First-principles data

At the LDA level, Hg4S2SeTe (No. 8) (remark: doubtful: it includes the strain energy of another functional's geometry) shows an E_f of -0.20 eV/atom.

According to PET-OMat-S (machine-learned potential), Cd4MgSeTe4 (No. 160) has a bulk elastic modulus of 36 GPa.

According to optB88-vdW, TiCu3S4 (No. 215) has an E_f of -0.78 eV/atom.

According to rVV10, Mg2MnI6 (No. 12) has a polycrystalline shear modulus in the Voigt-Reuss-Hill approximation of 10.34 GPa, a Young's modulus E in the Hill approximation of 26.51 GPa, a largest local magnetic moment (spin contribution) of 4.520 μ_B and an isotropic Poisson ratio (VRH) of 0.282.

At the PBEsol level, Rh3Co2 (No. 139) shows a volume per atom of 12.3 Å³/atom.

According to LAK, CuZnAs (P63mc) has a mean density of states in a window of roughly ±0.2 eV centred on EF of 0.036 states/eV per atom.

According to HSE06, Sb2Ti4O11 (No. 12) has a volume per atom of 12.0 Å³/atom.

According to LDA, BeCd2SSe2 (No. 156) has a volume per atom of 18.4 Å³/atom.

According to r2SCAN, InSn2 (C2/m) has a unit cell dimension a of 5.721 Å, a unit-cell parameter b of 3.359 Å, a c lattice constant of 8.560 Å, a D_calc of 7.205 g/cm³, a mean nearest-neighbour distance of 3.317 Å and a lattice angle β of the conventional cell of 99.22 degrees.

According to HSE06, Zn2GaAl (No. 12) has a mean density of states in a window of roughly ±0.2 eV centred on EF of 0.280 states/eV per atom and a ⟨vF⟩ of 14.59 10⁵ m/s.

According to HSE06, LaLiSTe (No. 166) (+0.75% biaxial strain in the (10-10) plane) has an εzz (z normal to the (10-10) plane) of -0.687 %.

According to TPSS, Bi2SnTe (I-42d) (remark: doubtful: it includes the strain energy of another functional's geometry) has an E_f of 0.23 eV/atom.